Calculated properties

orthorhombic Y4SrBaO8 (Pmc2_1); DFT (r2SCAN); centre of the most intense infrared absorption band 262 cm-1; intensity of the strongest IR band 3673 km/mol; infrared intensity sum 11630 km/mol; maximum polar LO phonon wavenumber 632 cm-1
triclinic Zr3Gd4O12 (P1); r2SCAN and HSE06; maximum longitudinal piezoelectric coefficient e33* 1.20 C/m²; maximum d33 over all directions 7.7 pC/N; maximum shear piezoelectric charge constant 9.6 pC/N; abs(dh) 4.3 pC/N; maximum longitudinal piezoelectric voltage coefficient 35.5 mV m/N; maximum piezoelectric coupling k² for the thickness mode 2.8 %
Zn2SeS (R3m), electrons; r2SCAN+SOC; S at carrier concentration 1e+18 cm⁻³ and T = 900 K -412 uV/K; S at carrier concentration 1e+19 cm⁻³ and T = 900 K -223 uV/K; S at carrier concentration 1e+20 cm⁻³ and T = 900 K -80 uV/K
Ga4SnO8 (C2/m), electrons; HSE06+SOC; S at carrier concentration 1e+18 cm⁻³ and T = 300 K -333 uV/K; S at carrier concentration 1e+19 cm⁻³ and T = 300 K -151 uV/K; S at carrier concentration 1e+20 cm⁻³ and T = 300 K -41 uV/K
α-sodium monouranate; DFT (r2SCAN); ω_max 795 cm-1; maximum longitudinal phonon frequency at the Gamma point 795 cm-1; average phonon wavenumber 295 cm-1; Debye temperature ΘD based on the mean phonon frequency ⟨ω⟩ 565 K; maximum phonon gap width Δω_max 41 cm-1; phonon zero-point energy EZP 54.8 meV per atom
orthorhombic IrGe (Pnma); PBEsol+SOC; plasma energy ħω_p along a 3.3 eV; ωp (E ∥ b) 5.8 eV; plasma energy along the c axis 4.1 eV
pyrochlore calcium pyrotantalate; DFT (r2SCAN); electron-phonon contribution to the band gap temperature coefficient at 300 K (fixed lattice) -0.65 meV/K; zero-point vibrational correction to the bandgap without lattice expansion -536 meV; phonon-induced band gap shift at 300 K (fixed lattice, including zero-point motion) -632 meV
monoclinic SnAg2BaSe2S2 (C2), T = 300 K; r2SCAN+rVV10; frequency at which the normalised accumulated lattice thermal conductivity for 100 nm crystallites reaches 50% 29 cm-1; frequency at which the normalised accumulated lattice thermal conductivity for 100 nm crystallites reaches 90% 115 cm-1
tetragonal Cd2BaGe2 (I4/mmm); DFT (r2SCAN); rms displacement of Ba along c at 298 K 0.118 Å; Ba RMS displacement ⊥ c at 298 K 0.106 Å; rms displacement of Cd along c at 298 K 0.117 Å; Cd RMS displacement ⊥ c at 298 K 0.123 Å; rms displacement of Ge along c at 298 K 0.099 Å; Ge RMS displacement ⊥ c at 298 K 0.117 Å
gamma-zinc dichloride, hole carriers; r2SCAN+SOC; S at carrier concentration 1e+18 cm⁻³ and T = 900 K 852 uV/K; S at carrier concentration 1e+19 cm⁻³ and T = 900 K 654 uV/K; S at carrier concentration 1e+20 cm⁻³ and T = 900 K 456 uV/K; S at carrier concentration 1e+21 cm⁻³ and T = 900 K 264 uV/K
hexagonal MoW2Se2S4 (P-6m2); r2SCAN+rVV10; E_hull 20 meV per atom; cohesion energy 5.34 eV per atom; mass density 7.10 g/cm³; E_form (SOC) -0.825 eV per atom
anhydrite (CaSO4) (Cmcm), electrons; HSE06+SOC; S at carrier concentration 1e+18 cm⁻³ and T = 600 K -497 uV/K; S at carrier concentration 1e+19 cm⁻³ and T = 600 K -302 uV/K; S at carrier concentration 1e+20 cm⁻³ and T = 600 K -127 uV/K
monoclinic Sn3In2S7 (P2_1/m); DFT (r2SCAN); calculated Eg^dir (with SOC) 0.72 eV
rhombohedral InScSe2 (R-3m); r2SCAN+rVV10; square root of the per-axis mean-square displacement (MSD) of Sc at 0 K 0.048 Å; square root of the per-axis mean-square displacement (MSD) of In at 0 K 0.059 Å; square root of the per-axis mean-square displacement (MSD) of Se at 0 K 0.044 Å
vacancy-ordered double perovskite cesium hexabromoplatinate (Fm-3m), hole carriers; r2SCAN+SOC (remark: The undoped crystal's own electrons and holes change the coefficient by 10 μV/K or more up to 10¹⁸ per cm³ at 900 K, and the second set's often at heavier doping and lower temperature too. Those values hang on the gap, and on giving electrons and holes the same relaxation time. r2SCAN usually makes a gap too narrow. HSE06 gives these bands a gap of 2.20 eV); S at carrier concentration 1e+18 cm⁻³ and T = 900 K 793 uV/K; S at carrier concentration 1e+19 cm⁻³ and T = 900 K 646 uV/K; S at carrier concentration 1e+20 cm⁻³ and T = 900 K 449 uV/K; S at carrier concentration 1e+21 cm⁻³ and T = 900 K 252 uV/K
tetragonal AlGaSb2 (P-4m2); r2SCAN and r2SCAN+rVV10; electronic part of the relative permittivity (εel) 12.4; phonon contribution to the static permittivity 1.24; RI 3.52; double refraction 0.003; electronic zero-frequency reflectivity R(0) 0.311; electronic polarisability 21.8 Å³ per formula unit
monoclinic KH2PO3S (Cm); DFT (r2SCAN); powder SHG coefficient 1.48 pm/V; largest nonlinear optical coefficient d with fundamental and second harmonic polarised in the same direction 2.74 pm/V; Miller δ 0.346 pm/V
pyrochlore-type In2Pd2O7, T = 300 K; DFT (r2SCAN); lattice component of thermal conductivity (κl) 12 W/m-K; isotope-pure lattice thermal conductivity (LTC) 12 W/m-K; lattice contribution to the thermal conductivity with 100 nm grains 5.3 W/m-K; phononic thermal diffusivity 4.4 mm²/s; CV per unit volume 2.75 MJ/(m³ K); heat-capacity-weighted mean anharmonic linewidth relative to frequency (%) 1.6
monoclinic NH4FePO4·H2O (Pc); r2SCAN+U+rVV10; ω_max 3576 cm-1; maximum longitudinal phonon frequency at the Gamma point 3576 cm-1
orthorhombic AgCa2SbS4 (Fmm2); DFT (r2SCAN); volume per atom 22.9 Å³/atom
tetragonal In3Co (P4_2/mnm); r2SCAN+SOC (remark: The undoped crystal's own electrons and holes change the coefficient by 10 μV/K or more up to 10²¹ per cm³ at 300 K, up to 10²¹ at 600 K and up to 10²¹ at 900 K, and the second set's often at heavier doping and lower temperature too. Those values, of which some even have their sign reversed, hang on the overlap, and on giving electrons and holes the same relaxation time); Seebeck coefficient at zero doping and 300 K with 1/τ(E) ∝ DOS(E) -19 uV/K; Seebeck coefficient at zero doping and 600 K with 1/τ(E) ∝ DOS(E) -29 uV/K; Seebeck coefficient at zero doping and 900 K with 1/τ(E) ∝ DOS(E) -35 uV/K
rhombohedral yttria (R-3c); DFT (r2SCAN); square root of the per-axis mean-square displacement (MSD) of Y at 0 K 0.035 Å; square root of the per-axis mean-square displacement (MSD) of O at 0 K 0.056 Å
monoclinic potassium bismuth tungstate (C2/c), T = 600 K; DFT (r2SCAN); lattice thermal conductivity (κl) along [100] 1.2 W/m-K; lattice thermal conductivity κl in the b direction 0.85 W/m-K; phonon thermal conductivity parallel to c 1.4 W/m-K
trigonal AlScTeO6 (P-31c), hole carriers; r2SCAN+SOC; S at carrier concentration 1e+18 cm⁻³ and T = 600 K 861 uV/K; S at carrier concentration 1e+19 cm⁻³ and T = 600 K 663 uV/K; S at carrier concentration 1e+20 cm⁻³ and T = 600 K 465 uV/K; S at carrier concentration 1e+21 cm⁻³ and T = 600 K 269 uV/K
Ag4Bi3InS8 (R-3m), electrons; HSE06+SOC; peak thermoelectric power factor per relaxation time at 300 K 1.8 ×10¹⁰ W/(m K² s); peak thermoelectric power factor per relaxation time at 600 K 4.6 ×10¹⁰ W/(m K² s); peak thermoelectric power factor per relaxation time at 900 K 7.8 ×10¹⁰ W/(m K² s)
triclinic stannous sulfate (P-1), hole carriers; r2SCAN+SOC; S at carrier concentration 1e+18 cm⁻³ and T = 600 K 609 uV/K; S at carrier concentration 1e+19 cm⁻³ and T = 600 K 412 uV/K; S at carrier concentration 1e+20 cm⁻³ and T = 600 K 220 uV/K; S at carrier concentration 1e+21 cm⁻³ and T = 600 K 72 uV/K
tetragonal Ca4P2O (I4/mmm); DFT (r2SCAN); ω_max 516 cm-1; maximum longitudinal phonon frequency at the Gamma point 504 cm-1; average phonon wavenumber 213 cm-1; Debye temperature ΘD based on the mean phonon frequency ⟨ω⟩ 409 K; maximum phonon gap width Δω_max 52 cm-1; phonon zero-point energy EZP 39.7 meV per atom
trigonal Bi2Pb2Se5 (P-3m1); r2SCAN+rVV10; volume per atom 29.0 Å³/atom
AuGeP (C2); r2SCAN+SOC (remark: The undoped crystal's own electrons and holes change the coefficient by 10 μV/K or more up to 10¹⁸ per cm³ at 600 K and up to 10¹⁹ at 900 K, and the second set's often at heavier doping and lower temperature too. Those values hang on the gap, and on giving electrons and holes the same relaxation time. r2SCAN usually makes a gap too narrow. HSE06 gives these bands a gap of 0.57 eV); undoped electrical conductivity over relaxation time at 300 K 0.0011 ×10¹⁸ per Ω m s; undoped electrical conductivity over relaxation time at 600 K 0.15 ×10¹⁸ per Ω m s; undoped electrical conductivity over relaxation time at 900 K 1.1 ×10¹⁸ per Ω m s
rhombohedral AlGaO2 (R-3m); r2SCAN+SOC (remark: The undoped crystal's own electrons and holes change the coefficient by 10 μV/K or more up to 10¹⁹ per cm³ at 300 K, up to 10²⁰ at 600 K and up to 10²⁰ at 900 K, and the second set's often at heavier doping and lower temperature too. Those values hang on the overlap, and on giving electrons and holes the same relaxation time. r2SCAN can close a real gap. HSE06 gives these bands a gap of 0.08 eV); number density of carriers of each sign without doping at 300 K 1.9e+19 cm^-3; number density of carriers of each sign without doping at 600 K 4e+19 cm^-3; number density of carriers of each sign without doping at 900 K 6.9e+19 cm^-3
Zn2GeSiAs4 (I-4); HSE06+SOC; undoped electrical conductivity over relaxation time along the a axis at 900 K 0.0015 ×10¹⁸ per Ω m s; ratio of c-axis electrical conductivity to relaxation time at 900 K without doping 0.0016 ×10¹⁸ per Ω m s
rhombohedral Cu3LaS3 (R-3), T = 300 K; DFT (r2SCAN); lattice thermal conductivity along the a axis within a single 100 nm grain 1.2 W/m-K; phonon thermal conductivity in the b direction inside one 100 nm grain 1.2 W/m-K; intragranular κ_lat along the c axis (grain size 100 nm) 0.95 W/m-K